Simulation summary

Q: What does MACE-MPA-0 (machine-learned potential) give for Ga_Si (next to 1 Nb, 9 Si, 1 Ta and 3 W) in monoclinic TaNbWSi6 in P2 (1 in 24)?
A: The substitution energy E_sub is 0.69 eV.

Task: estimate the DFT (PBEsol) result for the (1 0 0) tetragonal LaPd2Ge2 surface in I4/mmm (4.3 Å film).
Answer: specific surface energy 1.29 J m⁻²

Task: estimate the DFT (r2SCAN) result for the (11-20) surface of NbSiC2 in R3m (9.6 Å film).
Answer: specific surface energy 1.78 J m⁻²

Task: estimate the DFT (PBEsol) result for Cl_S (site 1 of 3) in a sheet of Pt4SeS7 (1 in 21) (remark: doubtful: the moment doesn't fit the electron count, so bands are partly filled on this k-mesh).
Answer: net spin magnetic moment per cell 0.500 μB and maximum spin magnetic moment on a single atom 0.049 μB

Task: estimate the DFT (PBEsol) result for Vac_Mo^0 in hexagonal HfMoN2 in P-6m2 (36-atom cell).
Answer: density of electronic states g(E) within roughly 0.4 eV on either side of the Fermi level 0.468 states/eV per atom

Task: estimate the DFT (PBEsol) result for RbLiF2 in C2/c.
Answer: E_f -2.82 eV atom⁻¹

Task: estimate the DFT (LDA) result for triclinic Se2S7 in P1 (remark: doubtful: it includes the strain energy of another functional's geometry).
Answer: ΔE_mix vs. P3121 Se and P3121 S 19.71 meV/atom

Q: What does MACE-MPA-0+D3(BJ) (machine-learned potential) give for Bi_Sn (site 1 of 2) in trigonal K2SnGeSb2 in P3m1 (1 in 8)?
A: The substitution energy E_sub is 0.60 eV.

Q: What does DFT (PBEsol) give for the (1 0 0) tetragonal TaNbTe8 surface in P422 (19.4 Å film)?
A: The specific surface energy is 0.14 J m⁻².

Q: What does PBE+D3(BJ) give for the (11-20) trigonal InGaNAs surface in P3m1 (5.7 Å film)?
A: The calculated direct band gap is 0.703 eV.

Q: What does MS2 give for an atomically thin sheet of chromic chloride?
A: The maximum spin magnetic moment on a single atom is 2.695 μB.

Task: estimate the MACE-MPA-0 (machine-learned potential) result for rhombohedral Sc4InN5 in R-3m.
Answer: polycrystalline shear modulus in the Voigt-Reuss-Hill approximation 127.4 GPa, VRH Young's modulus 310.3 GPa, elastic tensor component C11 391.4 GPa, elastic tensor component C12 104.0 GPa, elastic tensor component C13 82.13 GPa and elastic tensor component C33 337.3 GPa

Q: What does PBE+D3(BJ) give for an atomically thin sheet of monoclinic Hf2SnS6 in C2/m (2 layers)?
A: The mean NN distance is 2.524 angstrom, the distance between the outermost atomic planes is 8.932 angstrom and the average spacing between adjacent layers is 5.848 angstrom.

Q: What does MACE-MPA-0 (machine-learned potential) give for monoclinic Ta5NbAs2P4 in Cm?
A: The transverse acoustic velocity vT in polycrystalline form is 3.380 km s⁻¹ and the Debye temperature from elastic wave velocities is 442.1 K.

Q: What does DFT (PBE) give for the (1 0 0) orthorhombic titanium orthosilicate surface in Cmmm (12.5 Å film)?
A: The E_vac − E_CBM is 6.26 eV.

Task: estimate the DFT (LDA) result for the (11-20) surface of InGaAsP in P3m1 (4.1 Å film).
Answer: E_vac − E_CBM 3.96 eV

Q: What does hybrid DFT (HSE06) give for TlAlPAs in P3m1?
A: The calculated E_gap is 0.38 eV.

Q: What does DFT (LDA) give for Ta3TiSi8 in C222?
A: The density of electronic states g(E) within roughly 0.4 eV on either side of the Fermi level is 0.311 states/eV per atom.

Task: estimate the DFT (PBEsol) result for Al_Y^0 in rhombohedral LaYAl2O6 in R32 (40-atom cell).
Answer: calculated largest energy gap near the Fermi level 4.218 eV and calculated highest occupied to lowest unoccupied eigenvalue gap 4.218 eV

Q: What does DFT (PBEsol) give for the (10-10) rhombohedral Cd3In surface in R-3m (4.8 Å film)?
A: The work function φ is 3.80 eV.

Q: What does rev-vdW-DF2 give for Bi_Sb (site 1 of 2) in trigonal GST147 (1 in 16)?
A: The substitution energy E_sub is -0.22 eV.

Task: estimate the hybrid DFT (HSE06) result for Na3As-type trisodium antimonide.
Answer: calculated direct band gap 1.083 eV
Experiment gives it a band gap of 1.1 eV (α).

Q: What does SevenNet-0 (machine-learned potential) give for Zn_Al (6-fold site) in trigonal Co2GaAl2 in P3m1 (1 in 12)?
A: The substitution energy E_sub is 1.15 eV.

Task: estimate the vdW-DF-C09 result for the (1 1 0) cubic Ni2InSn surface in Fm-3m (4.5 Å film).
Answer: specific surface energy 1.17 J m⁻²

Task: estimate the hybrid DFT (HSE06) result for the (11-20) rhombohedral Al2PAs surface in R3m (6.0 Å film).
Answer: calculated E_gap 0.98 eV

Q: What does r2SCAN+D4 give for the (100) surface of In3P2As in Imm2 (6.3 Å film)?
A: The calculated E_gap is 0.86 eV.

Task: estimate the SevenNet-l3i5 (machine-learned potential) result for orthorhombic Ba4SnPbO8 in Cmmm.
Answer: atomic volume 17.8 Å3/atom

Task: estimate the DFT (PBE) result for Cr3S4-type FeTi2S4 in C2/m.
Answer: minimum interatomic distance 2.347 angstrom

Q: What does WC give for the (100) surface of SnSi3 in Pmn21 (10.1 Å film, hydrogen-capped)?
A: The E_vac − E_CBM is 3.65 eV.

Task: estimate the SevenNet-0 (machine-learned potential) result for the (0 0 1) tetragonal MgCuO2 surface in I41/amd (6.8 Å film).
Answer: specific surface energy 0.33 J m⁻²

Q: What does PET-MAD-S 1.6 (machine-learned potential) give for PbAlGeH in P3m1?
A: The maximum zone-centre phonon frequency ω_max of the modelled cell is 1452 cm-1.

Task: estimate the r2SCAN+D3(BJ) result for an atomically thin sheet of rhombohedral Cd2I3Cl in R-3m (3 layers).
Answer: electron effective mass 0.43 m_0